Simulation summary

| crystal | case | functional | remark | thermodynamically stable charge state with E_F at the 4H-SiC valence band maximum [e] | q at E_F = E_CBM (4H-SiC) [e] |
|---|---|---|---|---|---|
| ordinary C–C bond carrying an added N atom near the interface of SiO2 on the polar surfaces of 4H-SiC (model 4) | depth 1.1 Å in the 4H-SiC, SiO2 on Si-face (0001), interface 1 | TASK | one site in one model; shallow levels aren't counted; the passivant doesn't stay bonded at the defect; the defect moves or rebonds away from this site; includes a wider rearrangement of the stack | 1 | -1 |